Calculated properties

PBE predicts that Ge3Si3N8 [R3, No. 146] ((10-10) plane strained biaxially by +2.4%, remaining dimensions unchanged) has a mean in-plane stress (negative in compression) of 11.69 GPa.